- Al4N3P in #156, Ge replacing P, 1 of 4 replaced: DFT-LDA density of states within about 0.4 eV of the Fermi level 0.151 states/eV per atom
- Ti5C4O in #71, (001) slab, 22.8 Å slab: r2SCAN+rVV10 density of states within about 0.2 eV of the Fermi level 0.256 states/eV per atom